the prereaction complex for the ligand exchange RhH2Cl(g) + AlH3(g) → RhH3(g) + AlH2Cl(g) (spin multiplicity 1) was studied in ωB97X-D3(BJ), where its r_Rh–Cl (bond cleaved in the reaction) equals 2.24 Å, its Rh-Cl MBO (bond broken on reaction) equals 0.93, its r_Al–H (bond cleaved in the reaction) equals 1.78 Å, its Al-H MBO (bond broken on reaction) equals 0.39, its Rh-H internuclear distance for the bond formed in going from reactants to products equals 1.65 Å and its Mayer bond index of the Rh-H bond that the reaction creates equals 0.55.
the product complex of the gas-phase protolysis RhCl(CO)2 + HBr → RhBr(CO)2 + HCl (singlet) was studied in ωB97X-D3(BJ), where its r_Rh–Cl (bond cleaved in the reaction) equals 2.45 Å, its Rh-Cl MBO (bond broken on reaction) equals 0.41, its r_H–Br (bond cleaved in the reaction) equals 2.25 Å, its H-Br MBO (bond broken on reaction) equals 0.12, its Rh-Br internuclear distance for the bond formed in going from reactants to products equals 2.46 Å and its Mayer bond index of the Rh-Br bond that the reaction creates equals 0.66.